Sc4Co2Sn5 in C2/m | MACE-MPA-0 (machine-learned potential) | average volume per atom 21.1 Å³ per atom
TiP-type HfAs | PET-OMAD-S (machine-learned potential) | average volume per atom 19.3 Å³ per atom
LaAuTe2 in Pnnm | GGA-PBEsol | average volume per atom 32.9 Å³ per atom
Hf4Se7Te in P3m1, -3% biaxial strain in the (0001) plane | r²SCAN+D3(BJ) | average volume per atom 24.7 Å³ per atom